Task: estimate the DFT-LDA result for Li2CdSnS4 [Pmn21] ((001) in-plane biaxial strain of +1.2%).
Answer: hole effective mass m_h* harmonically averaged over directions 0.568 m_0

Q: What does DFT (PBE) give for Zn6SSe5 [P3m1]?
A: The hole effective mass m_h* harmonically averaged over directions is 0.283 m_0.

Q: What does DFT (PBE) give for KBiTi2O6 [Fm-3m] (at 8 GPa) (remark: doubtful)?
A: The hole effective mass m_h* harmonically averaged over directions is 1.403 m_0.

Q: What does DFT-LDA give for SnZnSe2 [P-6m2] (remark: doubtful)?
A: The hole effective mass m_h* harmonically averaged over directions is 0.965 m_0.

Q: What does DFT (PBE) give for ordered AlP0.75As0.25 [R3m] (+4.5% [1-100]/[0001] shear strain)?
A: The hole effective mass m_h* harmonically averaged over directions is 0.336 m_0, the E_strain is 5.586 meV/atom and the stress in shear is 1.872 GPa.

Q: What does optB86b-vdW give for zinc-blende SiGe [F-43m] (+1% uniaxial strain along [111])?
A: The hole effective mass m_h* harmonically averaged over directions is 0.141 m_0, the E_strain is 1.039 meV/atom and the uniaxial stress (tension positive) is 1.591 GPa.

Q: What does DFT (PBE) give for NaBr [Pm-3m] (on the lattice of NaCl)?
A: The hole effective mass m_h* harmonically averaged over directions is 0.819 m_0.

Q: What does PBE+D3(BJ) give for CuGaAsCl [I212121] (remark: doubtful: the gap is so narrow that the bands may be inverted)?
A: The hole effective mass m_h* harmonically averaged over directions is 0.956 m_0.

Task: estimate the DFT (PBE) result for ordered YGa0.5Al0.5O3 [Cm] (remark: doubtful).
Answer: hole effective mass m_h* harmonically averaged over directions 1.942 m_0

Task: estimate the DFT-LDA result for ordered Hf0.5Zr0.5O2 [Pmmn] (+1% [100] uniaxial strain) (remark: doubtful).
Answer: hole effective mass m_h* harmonically averaged over directions 1.661 m_0

Q: What does DFT-LDA give for AlB3As4 [P-43m] (under biaxial strain of -4.5% in the (001) plane, other dimensions fixed)?
A: The hole effective mass m_h* harmonically averaged over directions is 0.237 m_0.

Task: estimate the DFT (PBEsol) result for Sr2BiNbO6 [I4/m] (at 2.5 GPa).
Answer: hole effective mass m_h* harmonically averaged over directions 0.420 m_0